DFT results

[r2SCAN+rVV10] SnHfS4 (space group Cmmm, orthorhombic) (remark: doubtful: it includes the strain energy of another functional's geometry): ΔH_f = -1.10 eV/atom
[HSE06@PBE] Li3AgC2O6 (space group C2/m, monoclinic), at 12 GPa: calculated lowest direct bandgap = 4.172 eV